Within HSE06-D3(BJ)//r²SCAN+rVV10 with a ωB97M-V cluster correction, the etch step (*O)3Si(CF3) + HF(g) + H2O(g) → (*O)2SiF(CF3) + *OH + H2O(g) (HF breaking the Si-O back bond, with H2O as the proton's relay) on α-cristobalite SiO2(101) with 4.9 single silanols per nm² (1.63 nm² cell) (remark: not checked against measurements; a better way to the gas may need less; the product is barely a minimum) is found to have a desorption energy of the gas-phase product of 0.65 eV. the reaction CH3CH2CH2* → CH3CH2CH* + H* on Si-terminated IrSi(011) (axes b < a < c) was studied in rev-vdW-DF2 (remark: this method missed its lab check), where its ETS − EIS, with the adsorbed reactant as initial state equals 1.02 eV. An N atom (bonded to O of the surface) of reacted NF3 (split into FNO (with O from the slab, with no bond to the surface), F (on Ga and Zn) and F (on Ga)) on amorphous InGaZnO4 with 6.9 OH per nm² (coverage 0.86 per nm²) was studied in r²SCAN+rVV10 (remark: one small patch, and a learned potential made the glass; the surface is metastable, as it has a lower form; other products may be lower), where its nitrogen–oxygen bond distance to the surface equals 1.10 Å and its vertical offset Δz from the highest non-H atom of the pre-adsorption surface equals 1.8 Å. gaseous WOCl2⁺ (cation of: dichlorooxotungsten) was studied in ωB97M-V//ωB97X-D3(BJ), where its spin multiplicity of the lowest electronic state equals 2. A Zn atom (bonded to 4 O at 1.94 to 2.02 Å) (the lower in coupling of 2 such) in amorphous multicomponent oxide with In, Ga and Zn cations in a mole ratio of 5:1:6 (defect-free, quenched sample 2) was studied in LAK on r²SCAN geometries (remark: such values missed their lab check; a learned potential made the glass), where its C_Q (e²qQ/h) of ⁶⁷Zn equals -19.7 MHz. the gas-phase reaction ZrF4 + H2O → ZrF3(OH) + HF was studied in ωB97M-V//PBE0-D3(BJ) (remark: not checked against measurements), where its ΔH_rxn at 298 K equals 42.1 kJ/mol, its reaction Gibbs free energy at 298 K and 1 bar equals 38 kJ/mol, its reaction Gibbs free energy at 500 K and 1 bar equals 35 kJ/mol and its reaction Gibbs free energy at 700 K and 1 bar equals 31 kJ/mol. the reaction Al(N(CH3)2)(CH3O)* → Al(N(CH3)2)* + CH3O* on Al-terminated Al3Ta(110) was studied in rev-vdW-DF2, where its breaking Al-O bond distance at the TS equals 2.48 Å, its absolute value of the transition-state imaginary frequency, frozen slab equals 43 cm⁻¹, its total net Bader charge of the adsorbed species in the TS geometry equals -1.00 e and its ZPE correction to Ea,fwd equals -0.03 eV. Ir(111) with adsorbed SF4 and no other surface species or termination layer (coverage 0.98 per nm², intact) was studied in rev-vdW-DF2 (remark: at best metastable, as a reacted form is lower in r2SCAN+rVV10), where its shortest adsorbate–surface S–Ir distance equals 2.23 Å. Within PBEsol on rescaled r²SCAN geometries, argon interstitial migration in cubic copper (Cu) [Fm-3m] (at rest Ar takes a site of Cu and pushes that atom out) (remark: not checked against measurements; the small cell strains the interstitial, raising its energy; the small cell strains the saddle, raising its energy; reaching this path from the most stable site may cost more) is found to have a migration energy for three-dimensional diffusion excluding zero-point energy of 0.29 eV and a ZPE-corrected 3D migration barrier (ZPE from r2SCAN) of 0.30 eV. Within ωB97M-V//ωB97X-D3(BJ), Cl⁺ fragment ion production via e⁻ + CoCl(NH2) → Co(NH2) + Cl⁺ + 2e⁻ in the gas phase (remark: not checked against measurements; spin-contaminated) is found to have an Eth (thermochemical, 0 K) of 17.43 eV. The reaction [C4H9S]* + MoO2Cl2 → Cl* + [C4H9S]MoO2Cl* at a full inhibitor layer of butanethiol (bound by BuSH → C4H9S* + ½ H2; 5.7 per nm²), less one molecule per cell, on clean Ru(0001) surface (1.57 nm² cell) was studied in optB88-vdW//r²SCAN+rVV10 (remark: not checked against measurements), where its E(adsorbed products) − E(separated reactants) equals -2.61 eV. Within RPBE-D3//r²SCAN+rVV10, NH2 on fluorinated rutile TiO2(110) (5.2 terminal F and 5.2 bridging F per nm²) (coverage 0.87 per nm², intact) (remark: not checked against measurements; depends on the slab's thickness; the surface is metastable, as it has a lower form) is found to have an adsorbate binding energy Eb (more negative = stronger binding) of -0.31 eV. cyclo[C(C)CHCHCHCH] adsorbed on Mo(110) was studied in RPBE//rev-vdW-DF2 (remark: the same calculation in rev-vdW-DF2 missed its lab check), where its formation energy with CH4(g) and H2(g) as reference states equals 7.01 eV. Within r²SCAN+rVV10, the reaction Sr-O + H2O → Sr-OH + H-O of one molecule with one Sr-O bond in amorphous SrTiO3 (at one 2.59 Å bond picked as typical, with the attacked Sr bonded to 7 O, and the leaving O to 1 Ti and 3 Sr at angles of 106°, 110° and 118° to the bond) (remark: this method missed its lab check on reaction energies; a learned potential made the glass; other bonds change too; the search is unsure in glasses with a metal; the attacked bond doesn't fully break) is found to have an energy of the product minus that of the free molecule plus the empty glass of -0.02 eV. Within DFT-r2SCAN, a suspended (110)-oriented film, 0.67 nm in thickness, of cubic rhodium (Rh) [Fm-3m] (5 atomic layers, with 9.8 F atoms/nm² adsorbed in an ordered layer on the top face, 300 K, current along [1-10]) (remark: not checked against measurements; magnetic here, unlike the bulk, perhaps spuriously; functionals differ widely on its moments) is found to have a ballistic conductance per unit width of 11.7 G₀/nm, a specific ballistic conductance Gb/A of 1.35 ×10¹⁵ S/m², a ratio of ballistic conductance per cross-sectional area to that of the bulk of 0.582, a conductivity relative to bulk at the same constant relaxation time of 0.371, a majority-spin ballistic conductance fraction G_maj/(G_maj + G_min) of 57 % and a ballistic conductance ratio G/G_clean (same crystallographic direction) of 0.871. The band of the Si-P stretch of PH2 bonded to Si (mixed with the motion of the slab's own bonds; one mode per cell) at the reacting site after the step PH3(g) → PH2* + H* (at the two atoms of one dimer (bare Si and bare Si)) on clean 2×1-reconstructed Si(001) surface (2.4 nm² cell) was studied in rev-vdW-DF2 (remark: the product may have lower forms), where its average length of the stretching bonds equals 2.286 Å.